clean Cu(111), reaction RuO4 → RuO3* + O* at a full inhibitor layer of octylphosphonic acid (bound by OctPO3H2 → PC8H18O3* + ½ H2; 5.4 per nm²), slab cell with a surface area of 1.48 nm² | r²SCAN+rVV10 (remark: the inhibitors move aside, over an unknown barrier) | Ru–O distance of the forming or breaking bond in the activated complex 2.63 angstrom | Ru–Cu distance of the forming or breaking bond in the activated complex 2.67 angstrom | O–Cu distance of the forming or breaking bond in the activated complex 1.99 angstrom
amorphous SiO₂ with 4.1 OH/nm², reaction [C2H3O2]* + RuCpEt(CO)2 → [C2H3O2]Ru(C5H5)Et(CO)* + CO (RuCpEt(CO)2 = dicarbonyl(cyclopentadienyl)(ethyl)ruthenium) at a full inhibitor layer of acetic acid (bound by AcOH + OH* → C2H3O2* + H2O; 3.4 per nm²), less one molecule per cell,, slab cell with a surface area of 1.45 nm² | r²SCAN+rVV10 (remark: an unconfirmed saddle; one patch of a glass that a learned potential made; the slab has a lower form) | Ru–O distance of the forming or breaking bond in the activated complex 2.14 angstrom | Ru–C distance of the forming or breaking bond in the activated complex 2.27 angstrom